Simulation summary

We ran SevenNet-l3i5 (machine-learned potential) on ZnSc3O (Pm-3m) and found that its Voigt–Reuss–Hill shear modulus is 36.94 GPa, its Hill Young's modulus EH is 96.98 GPa, its elastic stiffness coefficient c11 is 137.4 GPa, its elastic stiffness coefficient c12 is 60.70 GPa, its elastic stiffness coefficient c44 is 36.04 GPa and its Voigt-Reuss-Hill Poisson ratio ν_VRH is 0.313.